Computed values

| Crystal | Space group | System | Theory | Remark | Result |
|---|---|---|---|---|---|
| gas-phase ion-pair formation e⁻ + LaCp2H → LaCp2⁺ + H⁻ + e⁻ | - | - | PBE0-D3(BJ)//ωB97X-D3(BJ) | not checked against measurements | thermodynamic threshold energy at 0 K 6.79 eV |
| amorphous In-Zn mixed oxide with a molar In-to-Zn ratio of 2:1 | - | In atom (bonded to 6 O; 3.83 Å from the defect) at interstitial H (charge -1; as a hydroxyl; nearest metals In at 2.4 Å, In at 2.5 Å, Zn at 2.6 Å, In at 2.7 Å and In at 2.8 Å) | r2SCAN | such values missed their lab check, which had only other elements; a learned potential made the glass; it may ionize in a larger cell; metals trap two of the electrons, and in HSE06 such forms are almost never as stable as charge +1; includes a lasting rearrangement of the glass; the sign means little, as η is near 1 | indium-115 quadrupolar coupling C_Q -91 MHz; η$_Q$ 0.95 |
| gaseous SiEtF3 | - | name: ethyltrifluorosilane | binary-encounter-Bethe (BEB) theory on G0W0 levels//ωB97X-D3(BJ) | not checked against measurements | position of the maximum in the electron ionisation cross-section 94 eV |
| gas-phase conversion of VOCl$_3$ to VO(N(CH$_3$)$_2$)Cl$_2$ by SiH$_3$N(CH$_3$)$_2$ with SiH$_3$Cl as the byproduct | - | - | ωB97X-D3(BJ) | - | entropy of activation at 298 K with respect to the free reactants (singlet channel, 1 bar standard state) -204.4 J/(mol K); zero-point energy of the singlet transition state relative to the separated reactants 7.8 kJ mol⁻¹ |
| ligand swap between (cod)Ru(CH2CHCH2)2 and AlCl3 in the gas phase, forming (cod)Ru(CH2CHCH2)Cl + Al(CH2CHCH2)Cl2 | - | cod: 1,5-cyclooctadiene | ωB97X-D3(BJ) | - | interatomic distance R(Ru-Cl) of the newly created bond in the first product 2.35 Å; Ru–Cl Mayer bond order in the first product (new bond) 0.82; charge on Ru in the first product from Hirshfeld population analysis 0.41 e; distance between the newly bonded Al and C atoms in the second product 1.94 Å; Al-C Mayer BO (bond formed, product 2) 1.52; Hirshfeld atomic charge of Al in the second reaction product 0.48 e |
| amorphous Ta$_2$O$_5$ surface with OH at an areal density of 4.7 nm⁻² | - | C atom (in C2H5Al; bonded to 3 H and C) of the adsorbed product of the step O-H* + O-AlEt2* → (O)2AlEt* + C2H6 (earlier: AlEt3 monomer binds at O-H and loses Et as C2H6), coverage 0.79 per nm² | r2SCAN on r2SCAN+rVV10 geometries | one small patch, and a learned potential made the glass; the surface is metastable, as it has a lower form; the product may have lower forms | ground-state Bader charge of C -0.03 e; Bader charge on core-ionised C, counting the hole's positive charge -1.09 e; core-hole-induced increase in the adsorbate's Bader electron count (overestimates CT) 0.09 |
| α-quartz SiO$_2$(10$\bar{1}$0) surface with 7.6 vicinal Si-OH groups per nm² | - | etch step (*O)2SiF2 + HF(g) → (*O)SiF3 + *OH (HF breaking the Si-O back bond; once the site has reacted with 1 HF), 1.31 nm² cell | transition-state theory on HSE06-D3(BJ)//r2SCAN+rVV10 with a ωB97M-V cluster correction | r2SCAN+rVV10 missed its lab check on barriers | log₁₀[r(1 Torr, 250 °C)/s⁻¹] for reaction from the gas phase (r per free site) -6.8; log₁₀[r(1 Torr, 600 °C)/s⁻¹] for reaction from the gas phase (r per free site) -3.1; log base 10 of the per-second reaction rate constant of the adsorbed species at 25 °C -14.7; log base 10 of the per-second reaction rate constant of the adsorbed species at 250 °C -3.1; log base 10 of the per-second reaction rate constant of the adsorbed species at 600 °C 3.1 |
| aqueous conversion of [MnBr(H2O)5]⁺ (octahedral, sextet) to [MnBr(H2O)6]⁺ (pentagonal bipyramidal, sextet) | - | balanced by liquid water | ωB97M-V/SMD//B3LYP-D4 with no outer waters | not checked against measurements | change in standard Gibbs free energy at 25 °C 30.3 kJ mol⁻¹ |
| Ir(111), with a quarter layer of O in fcc hollows (2×2) | - | band of the bend of CH bonded to two C and Ru (mixed with the C-C stretch of CH bonded to two C and Ru; the highest in wavenumber of 7 such; 3 modes per cell) at the reacting site after the step RuCp2 → C10H9Ru* + H* (RuCp2 dissociates at a C-H bond of a ring), 1.0 nm² cell | PBEsol | not checked against measurements; the product may have lower forms | integrated IR absorption intensity per cell, polarised along the surface normal 3.8 km/mol |
| tetragonal vanadium trialuminide | No. 139 | vacancy on the Al sublattice neighboring a N interstitial defect, vacancy on the 2b Al site, D022 structure | RPBE + defect scattering theory | not checked against measurements; only the initial slope, as a whole at.% may add far less; may not be converged with the cell's size | isotropic average of the dilute-limit defect resistivity per at.% 66.4 μΩ cm per at.% |
| gaseous IrMeF2 | - | name: difluoro(methyl)iridium | G0W0@ωB97X-D3(BJ)//ωB97X-D3(BJ) | not checked against measurements | electron binding energy of occupied level 19, numbered downward from the highest with degenerate levels taken together 17.7 eV; electron binding energy of occupied level 20, numbered downward from the highest with degenerate levels taken together 23.2 eV; electron binding energy of occupied level 21, numbered downward from the highest with degenerate levels taken together 35.8 eV; electron binding energy of occupied level 22, numbered downward from the highest with degenerate levels taken together 36.6 eV |
| amorphous mixed oxide of indium, gallium and zinc in the atomic proportions 5:1:6 | - | O atom (bonded to 2 In and 2 Zn; 2.97 Å from the defect) at an O vacancy holding one H (charge -1; as H on metal; the missing O was bonded to 1 In and 2 Zn; nearest metals Zn at 1.9 Å, Zn at 2.0 Å, In at 2.4 Å, In at 2.7 Å and Zn at 2.8 Å) | LAK on r2SCAN geometries | such values missed their lab check; a learned potential made the glass; metals trap two of the electrons, and in HSE06 such forms are almost never as stable as charge +1; the sign means little, as η is near 1 | ¹⁷O quadrupolar coupling constant C_Q 2.53 MHz |
| I-covered Ge(100) at 12.5 I atoms/nm², starting from the clean p(2×2) buckled-dimer surface | - | 1.28 nm² cell | RPBE//r2SCAN+rVV10 | a lower structure may exist; a rebuilt layer, which a real surface needn't reach; r2SCAN+rVV10 missed its lab check on level shifts | ΔE$_{vac}$ vs. the unmodified surface (referenced to the potential deep in the slab) 0.96 eV |
| cubic vanadium(IV) carbide | No. 225 | boron trapped by the carbon vacancy, B next to 6 V | r2SCAN+rVV10 on rescaled r2SCAN geometries | not checked against measurements; run without spin, though r2SCAN would give the crystal moments | binding energy of interstitial boron to the vacancy excluding ZPE (positive for attraction) 1.11 eV; E$_b$(B–vacancy) for interstitial B (positive = bound, incl. r²SCAN ZPE) 1.12 eV |
| hydroxylated hexagonal La2O3(0001), with 10.0 OH per nm² | - | F atom (bonded to 3 La of the surface) of reacted XeF2 (split into Xe (with no bond to the surface) and 2 × F (on La)), coverage 0.83 per nm² | r2SCAN ΔSCF on r2SCAN+rVV10 geometries | not checked against measurements; one of several forms of this termination; the surface is metastable, as it has a lower form; other products may be lower; a little less sure, as it converged slowly | F 1s binding energy minus that of F bonded to Xe in gaseous XeF$_2$ -3.90 eV; F 1s BE shift due to final-state effects, referenced to F bound to Xe in XeF$_2$ vapor -1.16 eV |
| in-plane migration of the substitutional S plus Al-site vacancy pair along the Σ3 (112)[1$\bar{1}$0] symmetric tilt boundary of IrAl with the CsCl structure | - | - | PBEsol | not checked against measurements | segregation energy referenced to the identical defect in bulk IrAl (negative values favor segregation) -0.85 eV |
| rutile TiO2 with 2 Sc for Ti and 1 Mo for Ti in 16 formula units | - | lowest arrangement found, stress-free, space group Fmm2, the ideal rutile cell's axes a ≤ b | LDA | not checked against measurements; the rutile cell can't hold a distortion that may lower it; functionals give different space groups | a-axis length 4.580 Å; b lattice parameter 4.580 Å; length of lattice vector c 2.950 Å; V/f.u. 30.95 Å3 |
| bare Rh(111) surface | - | band of the Si-H stretch of SiH bonded to three Rh (one mode per cell) at the reacting site before the step SiH3* → SiH2* + H* (earlier: SiH4 dissociates at its bond to H), 1.0 nm² cell | PBEsol | not checked against measurements; two H had left the Si atom beforehand, which the equation doesn't show | integrated IR absorption intensity per cell, polarised along the surface normal 29 km/mol |
| Sc at the Σ13 (510)[001] symmetric tilt grain boundary in bcc Mo | - | one solute atom per 0.76 nm² | r2SCAN | not checked against measurements | segregation energy to the free surface, referenced to a substitutional solute in bulk Mo, most favourable site on either fracture surface (negative favours segregation) -1.80 eV |
| Ru(chd)(CO)$_3$* → Ru(CO)$_3$* + chd* on Ru(0001) | - | chd: 1,3-cyclohexadiene | harmonic transition-state theory on optB88-vdW//rev-vdW-DF2 | the same calculation in rev-vdW-DF2 missed its lab check on barriers; a ligand is bound by another atom than usual; only an estimate, as no saddle converged | log10 of the backward rate constant in site⁻¹ s⁻¹ at 300 °C and unit coverages -5.8 |
| hydroxylated monoclinic HfO$_2$($\bar{1}$11) with 2.3 terminal and 2.3 bridging OH/nm² | - | reaction O-Si(OEt)3* + H2O → O-Si(OH)(OEt)2* + EtOH (co-reactant's ligand exchange; following O-H* + Si(OEt)4 → O-Si(OEt)3* + EtOH; the grafted Si is bonded to two O of the surface), 1.31 nm² cell | HSE06-D3(BJ)//r2SCAN+rVV10 | r2SCAN+rVV10 missed its lab check on barriers; a higher saddle may lie on the way; other bonds change too; the barrier may be largely the molecule's release from another site | activation energy of the reverse reaction starting from the adsorbed products 0.50 eV |
| product complex of the gas-phase reaction Ru(cyclo[CHCHCHCHN])(EtCp) + Si(CH3)(OSiH3)3 → Ru(cyclo[CHCHCHCHN])(CH3) + Si(OSiH3)3(cyclo[C(CH2CH3)CHCHCHCH]) | - | singlet; second reactant: a molecular model of a methyl; surface modeled: a low-k organosilicate | ωB97X-D3(BJ) | - | Si-C internuclear distance for the bond formed in going from reactants to products 1.87 Å; bond order (Mayer) of the Si–C bond formed on going from reactants to products 0.94 |
| β-gallium sesquioxide | No. 12 | vacancy on the Ga sublattice neighboring F incorporated on the O sublattice, on the Ga site with 4 O neighbours at a mean 1.84 Å and the O site with 3 Ga neighbours at a mean 1.91 Å, net spin 2 μB at charge 0 and 1 μB at charge -1 | r2SCAN | from an extrapolated curve; such values missed their lab check | reorganization energy in charge state 0, from the optimized geometry of charge state -1 0.73 eV; electron–phonon coupling strength (Huang–Rhys factor) in charge state 0, from the geometry of charge state -1 18 |
| single Ti atom on freestanding pristine monolayer TiS$_2$ in the 1T phase | - | at the transition state for passing through | r2SCAN+rVV10 | - | perpendicular distance from the mid-plane of the sheet 0.75 Å; energy required to deform the sheet 5.06 eV |